DFT results

compound	case	method	remark	relative energy with respect to AbbA BaaB stacking [meV per unit cell]	interlayer spacing d (between the facing atomic planes) [angstrom]
a bilayer of GaSe-type GaInSe2 (Se-In-Ga-Se from the bottom) on GaSe-type GaInSe2 (Se-Ga-In-Se from the bottom) with its upper layer shifted 5/12 of the cell's long diagonal from AbbA AccA stacking	sites lettered from the bottom, anions in capitals, AbbA BaaB is at 1/3	r2SCAN+rVV10	not checked against measurements	8.39	3.267